Computed values

Formula  Symmetry  Theory  Remark  Result
SrZnSi  P63/mmc  r2SCAN with spin–orbit coupling  The undoped crystal's own electrons and holes change the coefficient by 10 μV/K or more up to 10²⁰ per cm³ at 300 K, up to 10²⁰ at 600 K and up to 10²¹ at 900 K, and the second set's often at heavier doping and lower temperature too. Those values, of which some even have their sign reversed, hang on the overlap, and on giving electrons and holes the same relaxation time. r2SCAN can close a real gap. HSE06 gives these bands no gap  undoped conductivity over relaxation time (300 K) 64 ×10¹⁸ per Ω m s; undoped conductivity over relaxation time (600 K) 66 ×10¹⁸ per Ω m s; undoped conductivity over relaxation time (900 K) 70 ×10¹⁸ per Ω m s
NbSeBr$_{3}$  P2/c, no. 13  r2SCAN with spin–orbit coupling  The undoped crystal's own electrons and holes change the coefficient by 10 μV/K or more up to 10¹⁹ per cm³ at 900 K, and the second set's often at heavier doping and lower temperature too. Those values hang on the gap, and on giving electrons and holes the same relaxation time. r2SCAN usually makes a gap too narrow. HSE06 gives these bands a gap of 1.68 eV  undoped conductivity over relaxation time (best conducting, 600 K) 0.00084 ×10¹⁸ per Ω m s; undoped conductivity over relaxation time (best conducting, 900 K) 0.029 ×10¹⁸ per Ω m s; undoped conductivity over relaxation time (second, 600 K) 0.00041 ×10¹⁸ per Ω m s; undoped conductivity over relaxation time (second, 900 K) 0.014 ×10¹⁸ per Ω m s; undoped conductivity over relaxation time (third, 600 K) 0.00015 ×10¹⁸ per Ω m s; undoped conductivity over relaxation time (third, 900 K) 0.0049 ×10¹⁸ per Ω m s
Ti3Pt4Sb4  I-42m  r2SCAN with spin–orbit coupling  The undoped crystal's own electrons and holes change the coefficient by 10 μV/K or more up to 10¹⁹ per cm³ at 900 K, and the second set's often at heavier doping and lower temperature too. Those values hang on the gap, and on giving electrons and holes the same relaxation time. HSE06 gives these bands a gap of 1.37 eV  undoped conductivity over relaxation time (a, 600 K) 0.0018 ×10¹⁸ per Ω m s; undoped conductivity over relaxation time (a, 900 K) 0.055 ×10¹⁸ per Ω m s; undoped conductivity over relaxation time (c, 600 K) 0.0016 ×10¹⁸ per Ω m s; undoped conductivity over relaxation time (c, 900 K) 0.047 ×10¹⁸ per Ω m s
Bi4O4Se3  Amm2  HSE06 with spin–orbit coupling  -  undoped conductivity over relaxation time (600 K) 0.0067 ×10¹⁸ per Ω m s; undoped conductivity over relaxation time (900 K) 0.11 ×10¹⁸ per Ω m s
barium strontium indium arsenide Ba$_{2}$SrIn$_{2}$As$_{4}$  C2/m, no. 12  HSE06 with spin–orbit coupling  -  undoped conductivity over relaxation time (best conducting, 600 K) 0.010 ×10¹⁸ per Ω m s; undoped conductivity over relaxation time (best conducting, 900 K) 0.21 ×10¹⁸ per Ω m s; undoped conductivity over relaxation time (second, 600 K) 0.0058 ×10¹⁸ per Ω m s; undoped conductivity over relaxation time (second, 900 K) 0.11 ×10¹⁸ per Ω m s; undoped conductivity over relaxation time (third, 600 K) 0.0020 ×10¹⁸ per Ω m s; undoped conductivity over relaxation time (third, 900 K) 0.033 ×10¹⁸ per Ω m s
strontium gold scandium selenide SrAuScSe$_{3}$  P2$_{1}$/m, no. 11  r2SCAN with spin–orbit coupling  The undoped crystal's own electrons and holes change the coefficient by 10 μV/K or more up to 10¹⁹ per cm³ at 300 K, up to 10²⁰ at 600 K and up to 10²⁰ at 900 K, and the second set's often at heavier doping and lower temperature too. Those values, of which some even have their sign reversed, hang on the gap, and on giving electrons and holes the same relaxation time. r2SCAN usually makes a gap too narrow. HSE06 gives these bands a gap of 0.50 eV  undoped conductivity over relaxation time (best conducting, 300 K) 1.5 ×10¹⁸ per Ω m s; undoped conductivity over relaxation time (best conducting, 600 K) 4.6 ×10¹⁸ per Ω m s; undoped conductivity over relaxation time (best conducting, 900 K) 8.4 ×10¹⁸ per Ω m s; undoped conductivity over relaxation time (second, 300 K) 0.41 ×10¹⁸ per Ω m s; undoped conductivity over relaxation time (second, 600 K) 2.2 ×10¹⁸ per Ω m s; undoped conductivity over relaxation time (second, 900 K) 4.9 ×10¹⁸ per Ω m s
BaAg$_{2}$SnSe$_{2}$S$_{2}$  C2, no. 5  HSE06 with spin–orbit coupling  -  undoped conductivity over relaxation time (600 K) 4.2e-05 ×10¹⁸ per Ω m s; undoped conductivity over relaxation time (900 K) 0.0029 ×10¹⁸ per Ω m s
HgCd2Te2Se  Cmc21  HSE06 with spin–orbit coupling  -  undoped conductivity over relaxation time (a, 600 K) 0.0015 ×10¹⁸ per Ω m s; undoped conductivity over relaxation time (a, 900 K) 0.033 ×10¹⁸ per Ω m s; undoped conductivity over relaxation time (b, 600 K) 0.0016 ×10¹⁸ per Ω m s; undoped conductivity over relaxation time (b, 900 K) 0.036 ×10¹⁸ per Ω m s; undoped conductivity over relaxation time (c, 600 K) 0.0018 ×10¹⁸ per Ω m s; undoped conductivity over relaxation time (c, 900 K) 0.040 ×10¹⁸ per Ω m s
AgGeSbO$_{5}$  C2/c, no. 15  r2SCAN with spin–orbit coupling  The undoped crystal's own electrons and holes change the coefficient by 10 μV/K or more up to 10¹⁸ per cm³ at 600 K and up to 10²⁰ at 900 K, and the second set's often at heavier doping and lower temperature too. Those values, of which some even have their sign reversed, hang on the gap, and on giving electrons and holes the same relaxation time. r2SCAN usually makes a gap too narrow. HSE06 gives these bands a gap of 2.05 eV; The holes are so heavy that they may hop rather than move in bands, which the calculation assumes  undoped conductivity over relaxation time (best conducting, 600 K) 0.0046 ×10¹⁸ per Ω m s; undoped conductivity over relaxation time (best conducting, 900 K) 0.12 ×10¹⁸ per Ω m s; undoped conductivity over relaxation time (second, 600 K) 0.0044 ×10¹⁸ per Ω m s; undoped conductivity over relaxation time (second, 900 K) 0.12 ×10¹⁸ per Ω m s; undoped conductivity over relaxation time (third, 600 K) 0.0039 ×10¹⁸ per Ω m s; undoped conductivity over relaxation time (third, 900 K) 0.10 ×10¹⁸ per Ω m s
Sr$_{2}$SnTe$_{2}$S$_{2}$  P2$_{1}$/m, no. 11  r2SCAN with spin–orbit coupling  The undoped crystal's own electrons and holes change the coefficient by 10 μV/K or more up to 10¹⁸ per cm³ at 600 K and up to 10¹⁹ at 900 K, and the second set's often at heavier doping and lower temperature too. Those values, of which some even have their sign reversed, hang on the gap, and on giving electrons and holes the same relaxation time. r2SCAN usually makes a gap too narrow. HSE06 gives these bands a gap of 0.87 eV  undoped conductivity over relaxation time (third, 300 K) 1.9e-05 ×10¹⁸ per Ω m s; undoped conductivity over relaxation time (third, 600 K) 0.0083 ×10¹⁸ per Ω m s; undoped conductivity over relaxation time (third, 900 K) 0.078 ×10¹⁸ per Ω m s
barium calcium zinc antimonide BaCaZnSb$_{2}$  Cmc2$_{1}$, no. 36  r2SCAN with spin–orbit coupling  The undoped crystal's own electrons and holes change the coefficient by 10 μV/K or more up to 10¹⁸ per cm³ at 300 K, up to 10¹⁹ at 600 K and up to 10¹⁹ at 900 K, and the second set's often at heavier doping and lower temperature too. Those values, of which some even have their sign reversed, hang on the gap, and on giving electrons and holes the same relaxation time. r2SCAN usually makes a gap too narrow. HSE06 gives these bands a gap of 0.36 eV  undoped conductivity over relaxation time (c, 300 K) 0.020 ×10¹⁸ per Ω m s; undoped conductivity over relaxation time (c, 600 K) 0.37 ×10¹⁸ per Ω m s; undoped conductivity over relaxation time (c, 900 K) 1.3 ×10¹⁸ per Ω m s
Bi2S3  C2/m  HSE06 with spin–orbit coupling  -  undoped conductivity over relaxation time (third, 300 K) 8.5e-06 ×10¹⁸ per Ω m s; undoped conductivity over relaxation time (third, 600 K) 0.0085 ×10¹⁸ per Ω m s; undoped conductivity over relaxation time (third, 900 K) 0.097 ×10¹⁸ per Ω m s